single Ti adatom on uncoated InP(110) / r2SCAN+rVV10 (remark: the adatom is metastable, as it's lower once it enters or rearranges the surface; it lies within the top layers, so is no ordinary adatom) / distance to the nearest P atom (at its lowest site): 2.34 Å / height above the clean surface's outermost atom (at its lowest site): -0.41 Å / Bader charge (at its lowest site): 1.39 e / magnitude of its Hirshfeld spin moment (at its lowest site): 0.00 μB